Simulation summary

We ran r2SCAN on BaPd₂S₃ (P4₁2₁2, #92) and found that its electron density of states mass is 3.5 m_e, its effective density of conduction states at 300 K is 1.7e+20 per cm³, its distance to the next conduction band is 0.00 eV, its hole mass is 1.3 m_e, its hole density of states mass is 1.2 m_e and its effective density of valence states at 300 K is 3.3e+19 per cm³.